DFT results

Ti5Pd2NiSi8 (Pm), +2% biaxial strain in the (001) plane by DFT-PBEsol -> density of states within about 0.4 eV of the Fermi level 0.486 states/eV per atom, energy relative to the unstrained cell 7.626 meV/atom, mean in-plane stress, positive in tension 4.285 GPa
Hf₃In (P6₃/mmc, No. 194) by DFT-PBEsol -> density of states within about 0.2 eV of the Fermi level 0.844 states/eV per atom
AgAlO₂ (I4̄2d, No. 122) by DFT-r2SCAN -> lattice constant a 4.980 Å, lattice constant c 8.163 Å, density 5.473 g/cm³, mean distance to the nearest neighbour 1.920 Å
Hf2Te (C2/m) by MS-PBEl -> density of states within about 0.4 eV of the Fermi level 0.720 states/eV per atom
MgFeCl6 (R-3), spins alternating (10-11) planes by DFT-PBEsol -> volume 20.0 Å³ per atom
PbHgS₂ (P4/mmm, No. 123) by DFT-HSE06 -> calculated band gap 0.00 eV
HgFeRh₄Al₂ (P4/mmm, No. 123) by r2SCAN+rVV10 -> density of states within about 0.2 eV of the Fermi level 0.202 states/eV per atom, spin polarisation near the Fermi level -18.64 %, largest spin moment on one atom 3.457 μB
CoV (Pm-3m) by SCAN -> magnetic moment 0.99 μB per atom
MgRuAl (Amm2, No. 38) by DFT (LDA) -> density of states within about 0.2 eV of the Fermi level 0.393 states/eV per atom
HgMoO4 (I41/a) by r2SCAN+rVV10 -> shear modulus (Hill average) 16.87 GPa, Young's modulus (Hill average) 48.07 GPa, Poisson's ratio (Hill average) 0.425
Pd₅Ag₄ (C2/m, No. 12) by DFT-PBEsol -> density of states within about 0.2 eV of the Fermi level 0.723 states/eV per atom
TaMn₂Ga (P4/mmm, No. 123), biaxially strained by +3.6% in the (001) plane, cell otherwise fixed by DFT-r2SCAN (remark: doubtful: the cells may be in different spin or electronic states, so their differences needn't come from the stated change) -> largest spin moment on one atom 2.904 μB, energy relative to the unstrained cell 1.985 meV/atom, mean in-plane stress, positive in tension 3.356 GPa